LAK gives In2WO6 (I-42m, no. 121) a cell volume per atom of 13.3 Å^3/atom.

PBEsol+DMFT predicts that Fe3CoMnNi (P4mm, no. 99) (under biaxial strain of +1.6% in the (001) plane) has a maximum long-time d-shell magnetic moment in the paramagnetic phase of 2.324 μB and a maximum equal-time d-shell moment of 2.627 μB.

r2SCAN predicts that In6AlAs6Bi (R3m, no. 160) has a mass density of 5.626 g/cc, an average nearest-neighbor distance ⟨d_NN⟩ of 2.642 angstrom, a cell length a of 4.333 angstrom, a lattice parameter c of 74.86 angstrom and an average Bi-site bond length (4 nearest neighbors) of 2.796 angstrom.

HSE06 predicts that Ni8SbP2 (C2/m, no. 12) has a calculated band gap E_g of 0.00 eV.

PET-MAD-S 1.6 (machine-learned potential) predicts that HfRu3N4 (C2/m) has an E_f of -0.17 eV per atom.

r2SCAN gives Mg6S2Se3Te (Pm, no. 6) a cell volume per atom of 26.0 Å^3/atom.

LDA+U predicts that U2N3I3 (Pm, no. 6) (remark: doubtful) has a DOS within ~0.2 eV of E_F of 0.447 states/eV per atom and a spin polarization around the Fermi energy of 26.92 %.

PBEsol gives LaHO2 (P21/m) a cell volume per atom of 13.1 Å^3/atom.

LDA predicts that cubic perovskite KNbO3 (+1% [001] uniaxial strain, lateral dimensions fixed) has a strain energy of 1.691 meV atom⁻¹ and a uniaxial stress (+ tensile, − compressive) of 4.303 GPa.

LAK gives NbF5 (P4/n, no. 85) (P = 6 GPa) (remark: doubtful) a hole conductivity effective mass (directional harmonic mean) of 5.197 m₀.

r²SCAN+rVV10 predicts that SnSe (P21/m) (-2% uniaxial strain along [100]) has an effective mass of electrons of 0.19 m₀.

TM gives SmAgPb (P63mc, no. 186) a spin polarization around the Fermi energy of 81.84 % and a highest spin moment of any atom of 5.368 μB.